beta-Ga2O3 (C2/m), Y on Ga's site, octahedral Ga site, neutral, 1e20 defects/cm³
functional: r2SCAN + T-matrix and Boltzmann transport
remark: this method missed its lab check; the longest shear waves are probably too slow
mean phonon-defect scattering rate (1 THz): 0.34 ns⁻¹

α-cristobalite SiO2(101) with 4.9 single silanols per nm², etch step (*O)2SiF2 + HF(g) → (*O)SiF3 + *OH (HF breaking the Si-O back bond, with a neighbouring group of the surface as the proton's relay; once the site has reacted with 1 HF), 1.63 nm² cell
functional: r2SCAN+rVV10
zero-point correction to the activation barrier (from the adsorbed state): -0.02 eV
zero-point correction to the transition-state energy (relative to the separated reactants): 0.09 eV
zero-point correction to the adsorption energy before reaction: 0.1 eV
zero-point correction to the reaction energy (from the separated reactants to the product): 0.11 eV

Mo (molybdenum) (Im-3m), off-center substitutional O at the Mo site
functional: RPBE + defect scattering theory
residual resistivity in the dilute limit: 8.52 μΩ cm per at.%

the transition state of the gas-phase reaction Si(CH3)3(N(CH3)2) + Si(OH)(NH2)3 → Si(CH3)3(OSi(NH2)3) + HN(CH3)2, singlet path; second reactant: a molecular model of a silanol on nitride; surface modeled: silicon nitride
functional: ωB97X-D3(BJ)
H-N distance (forming bond): 1.07 Å
H-N Mayer bond order (forming bond): 0.77

gas-phase protolysis Pt(CH3)2(cod) + HCl → Pt(CH3)(cod)Cl + CH4, cod: 1,5-cyclooctadiene
functional: PBE0-D3(BJ)//ωB97X-D3(BJ)
remark: the same calculation in ωB97M-V missed its lab check on activation energies
activation enthalpy at 298 K (from separated reactants, singlet path): 34.0 kJ/mol

freestanding Hf0.5Zr0.5O2 membrane with (001) faces and 2 cation layers, derived from the monoclinic P21/c polymorph, layer-by-layer Hf/Zr alternation, 2 O per surface exchanged for F (2 F per O) in a 27 Å² cell
functional: r2SCAN+rVV10
remark: not checked against measurements
effective coordination number in cation layer 1 (counted from the face with the higher vacuum level): 6.6
effective coordination number in cation layer 2 (counted from the face with the higher vacuum level): 6.5

gaseous Cu(C2H4), name: (ethylene)copper
functional: ωB97X-D3(BJ)
Cu-C distance (center to ligand): 2.509 Å

reaction CO* → C* + O* on Si-terminated C54-TiSi2(111)
functional: harmonic transition-state theory on rev-vdW-DF2
remark: this method missed its lab check on barriers; the surface itself rearranges; a much lower path may exist; only an estimate, as no saddle converged
log10 of the forward rate constant in s⁻¹ (200 °C): 1.7
log10 of the forward rate constant in s⁻¹ (300 °C): 3.5
log10 of the forward rate constant in s⁻¹ (400 °C): 4.7
log10 of the backward rate constant in s⁻¹ (300 °C, per site at unit coverages): -4.6
log10 of the reaction probability per collision from the gas (300 °C): -1.2

Rh substituting for Ti in amorphous Ti47N33O20, mean value over the sites sampled
functional: RPBE on r2SCAN geometries
remark: not checked against measurements; a learned potential made the glass
substitution energy (against bulk Rh and bulk Ti): 2.89 eV

amorphous GaF3, reaction Ga(acac)2* + F* + Sn(acac)2(g) → Ga(acac)3* + SnF(acac)(g) at a top Ga atom (originally bonded to 5 F), 1.39 nm² surface cell
functional: rev-vdW-DF2//r2SCAN+rVV10
remark: not checked against measurements; a state may be metastable; crowded by its periodic images; one site of one small amorphous model
reaction energy of the ligand's uptake: -0.07 eV

Ta(NtBu)(NEt2)3 adsorbed on amorphous Al2O3 with 7.2 OH per nm², intact molecule, surface coverage 0.45 nm^-2
functional: ωB97M-V//r2SCAN+rVV10
remark: not checked against measurements; one small patch, and a learned potential made the glass; the surface is metastable, as it has a lower form; at best metastable, as a reacted form is lower in r2SCAN+rVV10
adsorption energy (negative if bound): -1.44 eV

the gas-phase dissociation BiOCl⁺ → BiO + Cl⁺
functional: ωB97M-V//ωB97X-D3(BJ)
remark: not checked against measurements
dissociation energy at 0 K: 6.35 eV

LuSi (lutetium monosilicide) (Cmcm), 0.2 at% Lu above stoichiometry
functional: RPBE + transition-state theory with r2SCAN vibrations
remark: the same calculation in r2SCAN missed its lab check on diffusion in compounds; a lower path may exist
Arrhenius activation energy at 300 °C of the net-transport (not tracer) diffusivity of Si (along b): 3.64 eV
log10 of the net-transport (not tracer) diffusivity of Si in cm²/s at 100 °C (along b): -51.2
log10 of the net-transport (not tracer) diffusivity of Si in cm²/s at 300 °C (along b): -34.0
log10 of the net-transport (not tracer) diffusivity of Si in cm²/s at 400 °C (along b): -29.3

isolated neutral Ba–Re atom pair, lowest-energy electronic state found
functional: scalar-relativistic r2SCAN
energy of the next electron configuration found above the lowest (1.4 Å apart): 0.02 eV
energy of the next electron configuration found above the lowest (1.5 Å apart): 0.57 eV
energy of the next electron configuration found above the lowest (1.8 Å apart): 0.57 eV
energy of the next electron configuration found above the lowest (2 Å apart): 0.33 eV
energy of the next electron configuration found above the lowest (2.2 Å apart): 0.85 eV
energy of the next electron configuration found above the lowest (2.4 Å apart): 0.56 eV

gaseous TaCpCl4⁺, doublet, cation of: tetrachloro(cyclopentadienyl)tantalum
functional: ωB97X-D3(BJ)
shortest Ta-C distance (center to ligand): 2.376 Å
longest Ta-C distance (center to ligand): 2.400 Å
shortest Ta-Cl distance (center to ligand): 2.264 Å
longest Ta-Cl distance (center to ligand): 2.450 Å
smallest Cl-Ta-Cl angle: 62 degrees
largest Cl-Ta-Cl angle: 134 degrees

otherwise hydrogen-covered silicon (110) face, band of the bend of SiH bonded to three Si (4 modes per cell) at the reacting site before the step SiH3* → SiH* + H2(g) (at two bonded surface atoms (Ge-SiH3 and Ge-H)), cell area 1.3 nm²
functional: PBEsol
remark: not checked against measurements
infrared intensity (per cell, field normal to the surface): 1.5 km/mol

ZrSi2 (zirconium disilicide) (Cmcm), off-center substitutional P at the Zr site
functional: RPBE
remark: not checked against measurements
formation energy relative to that of P's most stable site (extreme Zr-rich limit, where a native defect costs no energy): 4.42 eV
formation energy relative to that of P's most stable site (extreme Si-rich limit, where a native defect costs no energy): 0.00 eV
formation energy relative to that of P's most stable site (chemical potentials midway between their two extremes): 2.21 eV

F_O defect in a-In-Ga-Zn-O with a cation ratio of In:Ga:Zn = 1:4:1, at the oxygen site whose three bonds to gallium measured 1.81, 1.93 and 1.94 Å before defect formation
functional: HSE06 (relaxed in HSE06)
remark: a learned potential made the glass; not checked against measurements; one site in one model; the ion has left its site, so it's more like an interstitial near a neutral vacancy
transition level below conduction band (+1/-1): -0.46 eV

dissociation of adsorbed SiCl into adsorbed Cl and adsorbed Si on the Si-terminated Mo3Si(110) surface
functional: r2SCAN+rVV10//rev-vdW-DF2
remark: not checked against measurements
reaction energy (each species adsorbed separately): -0.07 eV

Si-terminated hexagonal MoSi2(10-11) with adsorbed SiCl2CH3
functional: rev-vdW-DF2
remark: this method missed its lab check
formation energy (against CH4(g), SiH4(g), HCl(g) and H2(g)): -2.20 eV

anatase TiO2 with 1 Ba for Ti and 2 Ta for Ti in 8 formula units, lowest arrangement found, stress-free, space group P2, the ideal anatase cell's axes a ≤ b, single domain at 0 K and fixed strain
functional: LDA
remark: the same calculation in r2SCAN+rVV10 missed its lab check
permittivity between fields of ±1 MV/cm (along b): 35.8
polarization induced by 1 MV/cm (along b, in the stiffer sense): 3.02 μC/cm²
energy density stored at 1 MV/cm (along b, in the stiffer sense): 1.50 J/cm³
polarization induced by 1 MV/cm (along b, in the softer sense): 3.14 μC/cm²
energy density stored at 1 MV/cm (along b, in the softer sense): 1.58 J/cm³

amorphous In-Zn mixed oxide with a molar In-to-Zn ratio of 1:2, O atom (bonded to 4 Zn; 3.03 Å from the defect) at an O vacancy (charge +2; the missing O was bonded to 1 In and 3 Zn; nearest metals In at 2.3 Å, Zn at 2.4 Å, Zn at 2.5 Å, Zn at 2.7 Å and Zn at 3.3 Å)
functional: r2SCAN
remark: such values missed their lab check; a learned potential made the glass
quadrupole coupling C_Q of ¹⁷O: 2.41 MHz
field-gradient asymmetry η: 0.44

single Co atom on freestanding 1H-phase MoSe2 monolayer with both Se atoms removed from each of two neighbouring columns
functional: HSE06+rVV10 on r2SCAN+rVV10 geometries
remark: the same calculation in r2SCAN+rVV10 missed its lab check
binding energy (at its deepest site, against the free atom, positive if bound): 3.68 eV
energy relative to the free atom (at the transition state for passing through): -2.02 eV
energy relative to an adatom on the pristine sheet (at its deepest site): -2.56 eV
energy relative to an adatom on the pristine sheet (at the transition state for passing through): -0.90 eV

CrB-type calcium monosilicide (Cmcm)
functional: RPBE
remark: not checked against measurements
ballistic conductance per area (across the (001) plane): 0.341 ×10¹⁵ S/m²
ballistic conductance per area (across the (100) plane): 0.260 ×10¹⁵ S/m²
ballistic conductance per area (across the (010) plane): 0.183 ×10¹⁵ S/m²
ballistic conductance per area (across the (110) plane): 0.261 ×10¹⁵ S/m²
ballistic conductance per area (across the (101) plane): 0.317 ×10¹⁵ S/m²
ballistic conductance per area (across the (011) plane): 0.327 ×10¹⁵ S/m²